orthorhombic Au3In3Ti2 (No. 38), pressure: 6 GPa / DFT-PBE / mean density of states in a window of roughly ±0.2 eV centred on EF: 0.622 states/eV per atom
hexagonal HfMoN2 (No. 187), -3% [1-100] uniaxial strain / DFT (LDA) / mean density of states in a window of roughly ±0.2 eV centred on EF: 0.256 states/eV per atom / average Fermi velocity: 2.962 10⁵ m/s
trigonal AsGaP2Sb2 (No. 156), lattice parameters set to In2GaP2As values / PBE+D3(BJ) / mean density of states in a window of roughly ±0.2 eV centred on EF: 0.474 states/eV per atom
BaTaS3 (P63/mmc) / DFT-PBE / mean density of states in a window of roughly ±0.2 eV centred on EF: 0.269 states/eV per atom
L10 PtZn (No. 123) / DFT-r2SCAN / mean density of states in a window of roughly ±0.2 eV centred on EF: 0.213 states/eV per atom / average Fermi velocity: 11.69 10⁵ m/s
alpha-Sn (Fd-3m) / r²SCAN+D3(BJ) / mean density of states in a window of roughly ±0.2 eV centred on EF: 0.028 states/eV per atom
rhombohedral IrPt (No. 166) / DFT-r2SCAN / mean density of states in a window of roughly ±0.2 eV centred on EF: 1.261 states/eV per atom / average Fermi velocity: 5.032 10⁵ m/s / ΔE relative to Cmmm: -124.8 meV atom⁻¹
cubic CrRe (No. 221), pressure: 16 GPa / DFT-PBEsol / mean density of states in a window of roughly ±0.2 eV centred on EF: 1.085 states/eV per atom / average Fermi velocity: 4.857 10⁵ m/s